DFT (PBE) gives ferric oxide (Pbcn, #60) a density of 3.34 g/cm³, a ΔE vs. competing phases of -28 meV per atom and a cohesive energy of 5.12 eV per atom. Measurements on Fe2O3 (R-3c) find a cohesive energy of 4.98 eV per atom. Measurements on Fe2O3 (hematite, R-3c) find a density of 5.12 g/cm³.
HSE06 hybrid DFT gives CsZnP (P63/mmc) a computed direct gap E_g^dir of 1.48 eV.
r2SCAN meta-GGA gives holmium(III) sulfide (P6_322, #182) a density of 5.69 g/cm³ and a ΔE vs. competing phases of 136 meV per atom. Experiment gives Ho2S3 (monoclinic, P21/m) a density of 5.92 g/cm³.
r2SCAN meta-GGA predicts that LuPa2Sc2Pt5 (P21/m) has a ΔE_f of -1.2 eV per atom.
r2SCAN meta-GGA gives KSb(PO4)2 (R-3m, #166) a mean atomic volume of 16 Å^3/atom.
r2SCAN meta-GGA predicts that cubic double perovskite Ba2CaOsO6 has an exothermicity of the CO2 uptake reaction of 1.37 eV per molecule and a first-step CO2 uptake by mass of 17.1 %.
r2SCAN meta-GGA gives La5NiPb3 (P6_3/mcm, #193) a ΔE_f of -0.7 eV per atom.
r2SCAN meta-GGA predicts that NbMn2Fe4Ga6 (Immm, #71) has a computed E_gap of 0.0 eV.
r2SCAN meta-GGA predicts that NaBeSbF6 (P21) has a mean atomic volume of 15 Å^3/atom.
r2SCAN meta-GGA predicts that WGeP (C2/m, #12) has a mean atomic volume of 16 Å^3/atom.
r2SCANh gives K2NaAlH6 (Fm-3m, #225) a mean atomic volume of 13 Å^3/atom.
r2SCAN meta-GGA gives Sc2Pt3In (P-3m1, #164) a net magnetization of 0.0 μB per atom.